First-principles data

With r²SCAN+rVV10, we obtain for CoNbTe2 (P3m1) a mean atoms-in-molecules (AIM) charge on Co of -0.42 e, a mean atoms-in-molecules (AIM) charge on Nb of 1.29 e and a mean atoms-in-molecules (AIM) charge on Te of -0.43 e.